| compound | symmetry | case | theory | DOS near E$_F$ (about ±0.2 eV) [states/eV per atom] |
|---|---|---|---|---|
| hexagonal YHfPt$_4$Si$_2$ | P-6m2 | on the lattice of YHfPt4Ga2 | DFT (PBEsol) | 0.187 |
| Ga3B2NAs4 | R3m | - | DFT (r2SCAN) | 0.053 |
| tetragonal Ti$_3$Zn$_2$Al | P4/mmm | - | DFT (LDA) | 0.957 |
| monoclinic W$_2$Ti$_2$Si$_3$Ge | Pm | - | DFT (r2SCAN) | 0.450 |